Simulation summary

Compound & Space group & System & Functional & Remark & Result \\
\hline
m-HfO$_{2}$ & - & complex of interstitial hydrogen and interstitial fluorine, total magnetic moment 0 μB for q = 0 and 1 μB for q = -1 & DD-r²SCAN & one charge is never the lowest (negative U); such values missed their lab check & ΔE$_{rel}$ at q = 0, initial geometry q = -1 1.08 eV; Huang–Rhys S of the final charge state 0 after a vertical transition at the geometry of charge state -1 28; effective phonon frequency ħΩ for charge state 0 in the 0/-1 configuration coordinate diagram 32 meV; effective phonon frequency ħΩ for charge state -1 in the 0/-1 configuration coordinate diagram 29 meV \\
amorphous InGaZnO$_{4}$ cooled from the melt at 270 K/ps & - & In atom (neighbours O at 2.07, 2.11, 2.11, 2.14 and 2.21 Å; nearest metal Ga at 3.08 Å), quenched structure 7, no defects & HSE06 ΔSCF on r²SCAN geometries & not checked against measurements; a learned potential made the glass & In 3d XPS binding energy shift vs. the mean over In atoms in the defect-free film 0.11 eV \\
bare GaSb(110) surface & - & reaction Al (adatom) + Ga (top layer) → Al (top layer) + Ga (adatom) (an adatom's exchange into the top layer), 1.58 nm² slab cell & transition-state theory on rev-vdW-DF2//r²SCAN+rVV10 & not checked against measurements; its electronic state is in doubt & log10 k (k in s⁻¹) at 400 °C 8.8; log10 k (k in s⁻¹) at 550 °C 9.5; log10 k (k in s⁻¹) at 700 °C 10.1 \\
lithium and zirconium co-doped GaN, hexagonal BN-like polymorph with planarity enforced, 4.17% and 8.33% of cation sites respectively & - & cell and ions relaxed to zero stress, single Ga$_{42}$Zr$_{4}$Li$_{2}$N$_{48}$ SQS cell & HSE06 on r²SCAN+rVV10 geometries & this method missed its lab check & theoretical VBM–CBM gap (counting any defect levels) 2.48 eV \\
amorphous In$_{2}$O$_{3}$ & - & O atom (bonded to 3 In; 2.82 Å from the defect) at an O vacancy holding one H (charge +1; as H on metal; the missing O was bonded to 3 In; nearest metals In at 2.3 Å, In at 2.7 Å, In at 2.8 Å, In at 2.8 Å and In at 3.6 Å) & HSE06 on r²SCAN geometries & such values missed their lab check; a learned potential made the glass & NQCC C_Q for ¹⁷O 5.43 MHz \\
unmodified cobalt (0001) & - & ordered monolayer of the phosphonic acid C11H25O3P (R-PO(OH)2 → RPO3H* + ½ H2, R = undecyl), surface density 3.81 molecules per nm², 1 in each cell & rev-vdW-DF2 & not checked against measurements; uncertain by about 0.2 μB & ΔM$_{spin}$ of the FM slab upon adsorption 0.0 μB per molecule \\
cubic Ir & Fm-3m & O interstitial at the (111) CTB & RPBE on r²SCAN geometries & not checked against measurements & E$_{seg}$ at the most favorable fault site, negative for attraction to the fault -0.021 eV \\
Si$_{2}$H$_{6}$ adsorbate on a Si/Ti-terminated (131) slab of C54-type TiSi$_{2}$ (bulk axes a < b < c) & - & - & rev-vdW-DF2 & this method missed its lab check & chemisorption or physisorption energy (negative if bound) -1.72 eV; formation energy relative to SiH$_{4}$(g) and H$_{2}$(g) -1.61 eV \\